* ThSe [Pm-3m], (110) surface, 5.1 Å film: r²SCAN+SOC (remark: doubtful) average DOS within approximately ±0.2 eV of the Fermi level 0.953 states/eV per atom
* Ta5Mo4 [I4/mmm]: MGGAC average DOS within approximately ±0.2 eV of the Fermi level 0.677 states/eV per atom
* WGe2(001) surface [No. 62], t_film = 8.5 Å: r2SCAN average DOS within approximately ±0.2 eV of the Fermi level 0.423 states/eV per atom
* CaLi2Ge(110) surface [No. 225], t_film = 13.9 Å: WC average DOS within approximately ±0.2 eV of the Fermi level 0.107 states/eV per atom